Computed values

When the surface reaction MoO$_{2}$Br$_{2}$* + H* → MoO$_{2}$Br* + HBr* on the Si-terminated (112) surface of tetragonal MoSi$_{2}$ is calculated with optB88-vdW//rev-vdW-DF2 (remark: this method puts whole depositions too far uphill; the surface itself rearranges), the energy of reaction with all species adsorbed separately is 0.82 eV.

We ran HSE06 on interstitial Si in CuAu-ordered GaAlAs2 (P-4m2) (an ordered alloy) (remark: a further charge may be stable; a charge may not be stable; a lower state may be missing; the guest may have taken a host atom's site; this method missed its lab check) and found that its q$_{max}$ (stable charge states) is 4 e.

When the W(100) slab with a single Zn-for-W substitution at 1.5 Å depth is calculated with rev-vdW-DF2 (remark: this method missed its lab check on pure metals), the energy to replace one tungsten atom with zinc using the elemental solids as reservoirs is 1.28 eV and the segregation energy E$_{seg}$ with respect to the same type of site at a depth of 4.6 Å (negative if this site is favoured) is -0.16 eV.

We ran PBEsol on rescaled r2SCAN geometries (VASP) on arsenic replacing aluminum at the intrinsic stacking fault on the (111) plane in aluminum (#225) (remark: not checked against measurements) and found that its ΔE$_{seg}$ (site adjacent to the fault plane, nearest position, negative = segregation favored) is -0.090 eV.